DFT results

| Formula | Symmetry | Case | Method | Remark | Result |
|---|---|---|---|---|---|
| NbC | Fm-3m | Be at the C position | RPBE on r²SCAN geometries | not checked against measurements; the ideal crystal is unstable in this method | solution energy of Be relative to bulk Be and diamond 1.45 eV |
| (0001) face of 4H-SiC with each surface silicon capped by a single OH group | - | band of the antisymmetric C-H stretch of CH3 bonded to N (the lower in wavenumber of 2 such; 7 modes per cell) at the reacting site after the step O-H* + Hf(NMe2)4 → O-Hf(NMe2)3* + HNMe2, cell area 1.0 nm² | r²SCAN+rVV10 | not checked against measurements; an idealized termination; the product may have lower forms | out-of-plane IR intensity per cell 110 km/mol |
| AlN | - | Ti at the Al position paired with O at the N position, charge 0, spin 1, about Cs symmetry, nucleus: Al with 4 N at 1.84 to 1.91 Å, 3.15 Å from the atom with the most spin, mean of 2 alike | DD-PBE0 on HSE06 geometries | the sign means little, as η is near 1 | ²⁷Al quadrupolar coupling constant -3.44 MHz |
| amorphous In-Ga-Zn-O (In:Ga:Zn = 3:2:1) | - | O atom (bonded to 3 In and 1 Ga; 3.41 Å from the defect) at an O vacancy holding one H (charge +1; as H on metal; the missing O was bonded to 3 In; nearest metals In at 2.0 Å, In at 2.5 Å, In at 3.2 Å, In at 3.3 Å and Ga at 3.5 Å) | r2SCAN | not checked against measurements; a learned potential made the glass; without the cell's charged background, about 0.2 eV higher per unit of positive charge; with the core hole its sign may differ | initial-state O 1s core-level binding energy shift relative to the O average in the defect-free film 0.12 eV; change in the atom's initial-state O 1s binding energy on introducing the defect 0.02 eV |
| Pca2₁ ZrO2 with 12.5% Sc on cation sites, compensated by vacancies on 3.12% of O sites | - | in-plane lattice fixed to the polar phase's (001) plane at 0% biaxial strain, most stable orientation of this phase, one Zr28Sc4O62 special quasirandom structure | HSE06 on r²SCAN+rVV10 geometries | not checked against measurements | energy referenced to the polar Pca21 film 0.0 meV per formula unit |
| amorphous In-Ga-Zn oxide (In:Ga:Zn = 3:1:1) | - | O atom (bonded to 2 In and 1 Ga; 3.29 Å from the defect) at interstitial H (charge -1; as H on metal; nearest metals Zn at 1.6 Å, In at 2.0 Å, In at 2.7 Å, Ga at 3.1 Å and In at 3.4 Å) | HSE06 on r²SCAN geometries | such values missed their lab check; a learned potential made the glass; usually not the lowest form at this charge | oxygen-17 quadrupolar coupling C_Q 5.78 MHz |
| one added water molecule, intact or split into two hydroxyls, in amorphous In-Ga oxide (In:Ga = 1:5) | - | at a site beside a void where it rests at charge 0 as two hydroxyls, with O bonded to Ga at 1.94 Å, In at 2.18 Å, In at 2.62 Å, and O bonded to Ga at 2.06 Å, In at 2.15 Å, Fermi level at the conduction band minimum, against water vapour | r2SCAN | a learned potential made the glass; not checked against measurements, and a related check on crystals missed; without dispersion; one site in one model; includes a lasting rearrangement of the glass | formation energy of the defect in the 0 charge state -0.79 eV |
| Ru(cyclo[C(CHCH3)CHCHCHCH]) adsorbed on Ru/Si-terminated CsCl-type RuSi(110) precovered with 12.3 Si per nm² | - | surface cell area 0.97 nm² | rev-vdW-DF2 | the surface itself rearranges | Bader charge on the adsorbate (net) -1.15 e; adsorption-induced work function change -0.56 eV; maximum harmonic vibrational wavenumber of the adsorbate 3145 cm^-1 |
| monoclinic ZrO2 | P21/c | Pd at the Zr position, total magnetization (μB): 1 for q = -1, 0 for q = -2, metastable minimum for q = -1 | DD-r²SCAN | such values missed their lab check | 0 K emission peak width (FWHM) for capture of a CBM electron by the -1 charge state 0.54 eV |
| MgZnO2 (Pmc2₁) containing 6.6×10²⁰ cm⁻³ H dopants on O sites (H occupancy of 1.56% of the O sites) | - | ordered alloy, periodic array of neutral dopants, site beside 2 Mg and 2 Zn, at the undoped r2SCAN lattice, site symmetry m, no spin-orbit coupling | r2SCAN | not checked against measurements; another form is close in energy, and other methods may prefer it | Ev(doped) − Ev(undoped) for the lowest sublevel of the split edge -0.060 eV; SW of the lowest VBM sublevel 27 %; valence band edge shift due to doping (second split component from the bottom) 0.011 eV; weight of the second-lowest split VBM level in the spectral function 63 % |
| an O vacancy with added N near the interface of SiO2 on Si(001) (model 2) | - | 0.8 Å into the Si from interface 1 | HSE06 | one site in one model; its depth differs with its charge | net magnetic moment (spin only) in charge state 0 1 μB; shortest bond distance from the N atom, to a neighbouring Si, charge state 0 1.727 angstrom; IAO charge on the nitrogen atom (q = 0) -1.06 e; Hirshfeld spin moment of the Si atom carrying the most spin, charge state 0 0.49 μB |
| perovskite cell of 8 BaTiO3 units with co-substitution of 4 Ba by Ca and 4 Ti by Hf | - | one quasirandom arrangement, vanishing stress tensor, sp. gr. P1, pseudocubic directions labeled so that a ≤ b ≤ c | PBEsol | not checked against measurements; the perovskite cell's tilts and polarity may come from its cation order | maximum deviation of the cell angles from 90° 0.1 degrees |